DFT results

m-HfO₂, S at the O position paired with Lu at the Hf position, in its lowest form at each charge / DFT-HSE06 (remark: not checked against measurements) / relaxation volume (charge -1, Fermi level at the valence band top) 8.3 Å³ / relaxation volume (charge -1, Fermi level at the conduction band bottom) 8.2 Å³ / slope of the formation energy with tensile biaxial strain in the (001) plane (charge -1, Fermi level at the valence band top) -407 meV/% / slope of the formation energy with tensile strain under uniaxial stress along [100] (charge -1, Fermi level at the valence band top) -72 meV/%
reaction Ni(iPr-amd)2* → Ni(CH3CH(CH3)NC(CH3)NC(CH3)CH3)(iPr-amd)* + H* on Al/Ni-terminated NiAl(110) precovered with 8.5 H per nm², 1.64 nm² cell, iPr-amd: N,N'-diisopropylacetamidinate / harmonic transition-state theory on RPBE//rev-vdW-DF2 (remark: the barrier may be far too high, as the path may not begin at the reactant's lowest pose; the surface itself rearranges; may be too fast, as any rise to the separated fragments isn't counted; the reactant is unbound in this method, so this means little) / log10 of the forward rate constant in s⁻¹ (200 °C) 10.0 / log10 of the forward rate constant in s⁻¹ (300 °C) 10.7 / log10 of the forward rate constant in s⁻¹ (400 °C) 11.1